Computed values

CoNi2TiAl4 (Pmmm) by SCAN → calculated electronic band gap 0.00 eV
PbRuP2 (R3m), at a pressure of 6 GPa by GGA-PBEsol → volumetric change -6.522 %
BiVSe4 (Cm) by GGA-PBE → enthalpy of formation -0.31 eV per atom
Ni3AgCu2Bi2 (Pmm2), -1.6% uniaxial strain parallel to [010] by GGA-PBE → calculated electronic band gap 0.00 eV
Ho3Co2Si7 (Amm2) by GGA-PBE → cell volume per atom 16.4 Å^3/atom
HfSnN2F2 (P-4m2) by GGA-PBE → m_e* 0.34 m0
InAl6P2Sb5 (R3m) by MACE-MPA-0 (machine-learned potential) → stiffness matrix element C44 21.68 GPa, Poisson's ratio (Voigt–Reuss–Hill average) 0.316, theoretical Vickers hardness (H_v, empirical model) 3.679 GPa, polycrystalline longitudinal sound velocity 4.724 km/s, polycrystalline shear wave velocity 2.450 km/s, θ_D from elastic constants 269.9 K
Hf2TaC3 (C2/m), C2/m order with 44% unlike pairs by r²SCAN → DOS within ~0.4 eV of E_F 0.205 states/eV per atom, E − E(C2/m order, 50% unlike pairs) -7.245 meV per atom
PtIrNi2Si4 (Pm) by r²SCAN → DOS within ~0.2 eV of E_F 0.265 states/eV per atom
rutile-type WO2, -3% isotropic strain within the (110) plane by GGA-PBEsol → cell length a 4.900 Å, unit-cell edge length c 2.590 Å, calculated density 11.53 g/cm^3, mean NN distance 1.933 Å, shortest O–X distance (X in the first shell) 1.899 Å, d_max from O to its first coordination shell 2.030 Å; vs observed: unstrained WO2 (monoclinic, P21/c): density 10.82 g/cm³ (X-ray density)
SnSiO4 (F-43m), at a pressure of 5 GPa by GGA-PBE → cell length a 8.061 Å, calculated density 2.673 g/cm^3, mean NN distance 1.649 Å, Sn-site bond length averaged over the 4 nearest neighbours 1.890 Å
SnSbF (P-6m2) by LDA (VWN) → calculated electronic band gap 0.00 eV
Zn2SnGeO6 (R3), +3% uniaxial strain parallel to [0001] by GGA-PBEsol → cell volume per atom 10.6 Å^3/atom
Fe6GaSn (P-6m2) by GGA-PBE → magnetization M 1.65 Bohr magnetons per atom
WMoSi4 (P2), +3% (001) biaxial strain, out-of-plane dimension fixed by LDA → calculated electronic band gap 0.00 eV
CdGa2S4 (Fd-3m), -2.4% uniaxial strain parallel to [001] by HSE06@PBE → calculated electronic band gap 2.29 eV; vs observed: unstrained CdGa2S4 (defect chalcopyrite, I-4): band gap 3.44 eV (298 K)